Calculated properties

GGA-PBEsol gives ordered Ge0.5Si0.5O2 (space group P21/c) (uniaxially strained by +2% along [001]) a harmonic mean of the directional hole effective masses of 1.319 m_e, an E(ε) − E(0) of 3.012 meV atom⁻¹ and a stress along the uniaxial loading direction (positive for tension) of 5.508 GPa. r²SCAN predicts that B3AlN2P2 (space group P3m1) has a harmonic mean of the directional hole effective masses of 0.369 m_e. rSCAN predicts that KSrVO4 (space group Pnma) (+3% biaxial strain in the (100) plane, other dimensions held) (remark: doubtful) has a harmonic mean of the directional hole effective masses of 2.911 m_e. TPSS gives barium aluminum tantalate (Ba2AlTaO6) (space group P4/mmm) (remark: doubtful) a harmonic mean of the directional hole effective masses of 1.401 m_e. GGA-PBE gives ordered In0.8Al0.2P0.6As0.4 (space group R3m) ((0001) in-plane biaxial strain of -2.4%) (remark: doubtful: the gap is so narrow that the bands may be inverted) a harmonic mean of the directional hole effective masses of 0.104 m_e. GGA-PBE gives BaHgGeSe4 (space group Ama2) a harmonic mean of the directional hole effective masses of 0.806 m_e. r²SCAN+D3(BJ) predicts that B2NP (space group P-6m2) (P = 2 GPa) has a harmonic mean of the directional hole effective masses of 0.112 m_e. WC predicts that Sr2OI2 (space group Cmmm) (remark: doubtful) has a harmonic mean of the directional hole effective masses of 0.508 m_e. GGA-PBEsol predicts that ordered Mg0.75Cd0.25Ge0.5Si0.5N2 (space group P1) (lattice fixed to that of Mg3ZnGe2Si2N8) has a harmonic mean of the directional hole effective masses of 1.138 m_e. RPBE+D3 predicts that PbSiCl6 (space group C2) (uniaxially strained by +2.4% along [100]) has a harmonic mean of the directional hole effective masses of 2.503 m_e. rev-vdW-DF2 predicts that ordered Sc0.75In0.25N (space group P-43m) ((111) in-plane biaxial strain of -1%) (remark: doubtful) has a harmonic mean of the directional hole effective masses of 3.641 m_e. mBJ predicts that LiBiO3 (space group R-3c) (remark: doubtful) has a harmonic mean of the directional hole effective masses of 2.401 m_e. PBE+D3(BJ) gives calcium metastannate (CaSnO3) (space group R-3) (P = 3 GPa) (remark: doubtful) a harmonic mean of the directional hole effective masses of 2.286 m_e. GGA-PBE gives ordered Mg0.25Cd0.25Zn0.5O (space group C2) (C2 site ordering) (remark: doubtful: it relaxed to a cell whose proportions differ from the given one's by over 8%) a harmonic mean of the directional hole effective masses of 0.700 m_e and a ΔE relative to the Amm2 configuration of -13.18 meV atom⁻¹. mBJ gives Sn2AlTaO6 (space group P4/mmm) a harmonic mean of the directional hole effective masses of 0.489 m_e. GGA-PBE predicts that ordered GaP0.6As0.4 (space group R3m) (uniaxially strained by -4.5% along [1-100]) has a harmonic mean of the directional hole effective masses of 0.149 m_e, an E(ε) − E(0) of 17.51 meV atom⁻¹ and a stress along the uniaxial loading direction (positive for tension) of -5.521 GPa. rev-vdW-DF2 gives Sn3PtSe8 (space group C2/m) (+1% (001) biaxial strain, out-of-plane dimension fixed) a harmonic mean of the directional hole effective masses of 0.242 m_e, an E(ε) − E(0) of 1.293 meV atom⁻¹ and an average in-plane normal stress (+ tensile, − compressive) of 0.845 GPa. vdW-DF2 predicts that vanadium(V) oxide arsenate (VAsO5) (space group P-1) ((001) in-plane biaxial strain of +1%) (remark: doubtful) has a harmonic mean of the directional hole effective masses of 6.401 m_e. GGA-PBEsol gives Pb2HfSnO6 (space group Pmm2) (+0.8% uniaxial strain along [100]) a harmonic mean of the directional hole effective masses of 0.621 m_e, an E(ε) − E(0) of 0.532 meV atom⁻¹ and a stress along the uniaxial loading direction (positive for tension) of 1.761 GPa. LDA gives ordered Ge1.5Si1.5N4 (space group Pm) a harmonic mean of the directional hole effective masses of 1.189 m_e. GFN1-xTB (tight binding) gives Ag3ClBr2 (space group P-3m1) (remark: doubtful) a harmonic mean of the directional hole effective masses of 0.781 m_e. GGA-PBEsol predicts that BAlN2 (space group P-4m2) (remark: doubtful) has a harmonic mean of the directional hole effective masses of 0.710 m_e. r²SCAN+D3(BJ) predicts that ordered Sc0.75Al0.25N (space group Pm) has a harmonic mean of the directional hole effective masses of 0.418 m_e. GGA-PBEsol gives ordered PbZr0.5Ti0.5O3 (space group I4mm) ((001) in-plane biaxial strain of -2.4%) a harmonic mean of the directional hole effective masses of 0.481 m_e, an E(ε) − E(0) of 9.374 meV atom⁻¹ and an average in-plane normal stress (+ tensile, − compressive) of -3.968 GPa. SCAN predicts that Ti2N2O (space group Cmc21) (remark: doubtful) has a harmonic mean of the directional hole effective masses of 1.806 m_e. GGA-PBEsol gives BaSrHfSnO6 (space group P4/nmm) (remark: doubtful) a harmonic mean of the directional hole effective masses of 1.239 m_e. GLLB-SC predicts that SnSiO4 (space group P-421m) has a harmonic mean of the directional hole effective masses of 1.942 m_e. r²SCAN+rVV10 gives perovskite YGaO3 (space group Pnma) a harmonic mean of the directional hole effective masses of 1.208 m_e. GGA-PBEsol predicts that ordered In0.2Al0.8P (space group R3m) has a harmonic mean of the directional hole effective masses of 0.357 m_e. RPBE predicts that PbAl2HfO6 (space group Imm2) has a harmonic mean of the directional hole effective masses of 1.273 m_e. SCC-DFTB (tight binding) predicts that lonsdaleite (carbon) (space group P63/mmc) has a harmonic mean of the directional hole effective masses of 0.565 m_e. Experimentally, C (diamond, Fd-3m) has a hole mass of 1.1 m_e (300 K). GLLB-SC gives HfSnS4 (space group P-3m1) (P = 1 GPa) a harmonic mean of the directional hole effective masses of 0.692 m_e.